Within GGA-PBEsol, AuCuSn₂ (space group P-3m1, #164) ([0001] axis strained by -3.6%, remaining dimensions unchanged) is found to have a mean nearest-neighbor separation of 2.611 Å, a d_min(Sn–first shell) of 2.701 Å and a longest center-to-vertex distance in the Sn coordination polyhedron of 2.802 Å.